| Crystal | Space group | Theory | Remark | Energy of mixing ΔE_mix (reference states: NiH and CoH, both in space group Fm-3m) [meV per atom] |
|---|---|---|---|---|
| cubic Co3H4Ni | Pm-3m, no. 221 | DFT (r2SCAN) | doubtful: it includes the strain energy of another functional's geometry | 32.25 |